First-principles data

excess oxygen atom in a-Mo₃₆Si₁₈N₄₆, one supercell, at the highest saddle point of the lowest-barrier percolating path, neighbors Si 1.77, Mo 2.04, Mo 2.14, Mo 2.37, Mo 2.51, Mo 2.61 Å, no zero-point energy by r²SCAN (remark: not checked against measurements; a most stable site has a host atom moved to another place, and a lower one may have been missed; for H in metallic glasses such barriers are mostly above the measured ones; a learned potential made the glass) => diffusion energy barrier 3.34 eV
excess chlorine atom in a-Ta₅₀N₃₂O₁₈, in one cell, at the highest saddle of the easiest endless path, with nearby atoms Ta 2.32, Ta 2.43, N 2.53, N 2.54, Ta 2.68, Ta 2.78 Å away, without zero-point energy by r²SCAN (remark: not checked against measurements; a most stable site has a host atom moved to another place, and a lower one may have been missed; for H in metallic glasses such barriers are mostly above the measured ones; a learned potential made the glass) => diffusion energy barrier 4.66 eV
an extra Cl atom in amorphous Mo2C, mean over cells, without zero-point energy by RPBE on rescaled r2SCAN geometries (remark: not checked against measurements; a site's energy may be too low, if the glass itself settled; a most stable site has a host atom moved to another place, and a lower one may have been missed; an unconverged hop may be higher; the glass itself settled at a site, which makes this unsure; for H in metallic glasses such barriers are mostly above the measured ones; a learned potential made the glass) => diffusion energy barrier 3.20 eV
an extra F atom in amorphous Ta75Si25, mean over cells, without zero-point energy by PBEsol on rescaled r2SCAN geometries (remark: not checked against measurements; a most stable site has a host atom moved to another place, and a lower one may have been missed; for H in metallic glasses such barriers are mostly above the measured ones; a learned potential made the glass) => diffusion energy barrier 1.53 eV